First-principles data

Calculations on the second transition state in the aqueous cleavage of the Si-N bond of Si(NH2)2(OH)-NHSiH3 (a cluster model of silicon nitride) by water (helped by acetic acid) (3 further explicit waters, etchant at 1 mol/L, associative path; at this point: H transfer) with ωB97M-V/SMD//B3LYP-D4 yield a Si-N Wiberg bond order (bond to the leaving group) of 0.76, an intrinsic atomic orbital charge on the central Si of 1.76 e and an intrinsic atomic orbital charge on the leaving N of -1.19 e.